Calculated properties

NiPdPtFe (space group Pmmm) by DFT (PBEsol) -> lattice constant a 3.617 Å, lattice constant b 3.788 Å, lattice constant c 3.809 Å, density 13.24 g/cm³, mean distance to the nearest neighbour 2.619 Å
SnPbCSe (space group R3m) by rev-vdW-DF2 -> formation energy 0.55 eV/atom